{"compound": "amorphous InGaZnO4 (quenching rate = 270 K/ps) with one O atom replaced by F", "system": "host O site with Ga/Zn/Zn/In neighbours originally at 1.90/1.98/2.05/2.19 Å", "method": "r2SCAN", "remark": "a learned potential made the glass; not checked against measurements; one site in one model", "Fermi level, counted upwards from the conduction band minimum, at which the ion takes two electrons and parts into a neutral O vacancy and a distant ion (charge +1) [eV]": 0.73}
{"compound": "O-site F in amorphous In-Zn mixed oxide ([In]:[Zn] = 1:1)", "system": "4-fold O site, pre-defect In–O distances 2.10/2.14/2.17/2.18 Å", "method": "r2SCAN", "remark": "a learned potential made the glass; not checked against measurements; one site in one model", "Fermi level, counted upwards from the conduction band minimum, at which the ion takes two electrons and parts into a neutral O vacancy and a distant ion (charge +1) [eV]": 0.80}
{"compound": "substitutional F at the O site in a-InGaZnO with In:Ga:Zn = 4:1:1", "system": "at an O position whose bonds measured 1.85 and 1.87 Å to Ga and 2.13 Å to In before the defect was introduced", "method": "r2SCAN", "remark": "a learned potential made the glass; not checked against measurements; one site in one model", "Fermi level, counted upwards from the conduction band minimum, at which the ion takes two electrons and parts into a neutral O vacancy and a distant ion (charge +1) [eV]": 1.04}
{"compound": "substitutional Cl at the O site in a-InGaZnO with In:Ga:Zn = 3:2:1", "system": "O site with d(O–Ga) = 1.82 Å, d(O–Zn) = 1.88 Å, d(O–In) = 2.14 Å in the defect-free cell", "method": "HSE06 (relaxed in HSE06)", "remark": "a learned potential made the glass; not checked against measurements; one site in one model", "Fermi level, counted upwards from the conduction band minimum, at which the ion takes two electrons and parts into a neutral O vacancy and a distant ion (charge +1) [eV]": 0.44}
{"compound": "F on O's site in amorphous In-Ga oxide (In:Ga = 1:1)", "system": "at an O site originally bonded to Ga at 1.83 Å, In at 2.11 Å, In at 2.16 Å", "method": "r2SCAN", "remark": "a learned potential made the glass; not checked against measurements; one site in one model", "Fermi level, counted upwards from the conduction band minimum, at which the ion takes two electrons and parts into a neutral O vacancy and a distant ion (charge +1) [eV]": 0.78}
{"compound": "substitutional F at the O site in a-InGaZnO with In:Ga:Zn = 1:4:1", "system": "at an O site with original Ga–O bond lengths of 1.80, 1.81 and 2.03 Å", "method": "HSE06", "remark": "a learned potential made the glass; not checked against measurements; one site in one model", "Fermi level, counted upwards from the conduction band minimum, at which the ion takes two electrons and parts into a neutral O vacancy and a distant ion (charge +1) [eV]": -0.14}
{"compound": "substitutional Cl at the O site in a-InGaZnO with In:Ga:Zn = 2:1:1", "system": "O site with d(O–Ga) = 1.84 Å, d(O–Zn) = 1.86 Å, d(O–In) = 2.14 Å in the defect-free cell", "method": "DD-PBE0", "remark": "a learned potential made the glass; not checked against measurements; one site in one model; includes a lasting rearrangement of the glass", "Fermi level, counted upwards from the conduction band minimum, at which the ion takes two electrons and parts into a neutral O vacancy and a distant ion (charge +1) [eV]": 0.32}
{"compound": "substitutional F at the O site in a-InGaZnO with In:Ga:Zn = 3:1:2", "system": "first shell of the O site before the defect is introduced: Ga at 1.80 Å, In at 2.07 and 2.24 Å", "method": "DD-PBE0", "remark": "a learned potential made the glass; not checked against measurements; one site in one model", "Fermi level, counted upwards from the conduction band minimum, at which the ion takes two electrons and parts into a neutral O vacancy and a distant ion (charge +1) [eV]": 0.03}